DFT results

formula; symmetry; method; energy of mixing ΔE_mix (reference states: InGaO₃ and InAlO₃, both in space group R3c) [meV atom⁻¹]; maximum zone-centre vibrational frequency of the computational cell [1/cm]
In₂AlGaO₆; R3; DFT-PBE; 3.854; 628.4